* amorphous Ga-Zn-O with Ga:Zn = 1:5, Zn atom (bonded to 4 O; 3.90 Å from the defect) at an O vacancy holding two H (charge +2; as one H on metal and a hydroxyl; the missing O was bonded to 4 Zn; nearest metals Zn at 1.9 Å, Zn at 1.9 Å, Zn at 2.3 Å, Zn at 2.9 Å and Zn at 3.1 Å): r²SCAN (remark: not checked against measurements; a learned potential made the glass; without the cell's charged background, about 0.2 eV higher per unit of positive charge; with the core hole its sign may differ) Zn 1s binding energy shift in the initial-state approximation, relative to the Zn mean in the pristine film 0.39 eV, initial-state Zn 1s core-level shift (CLS) from the same atom's binding energy in the pristine structure 0.02 eV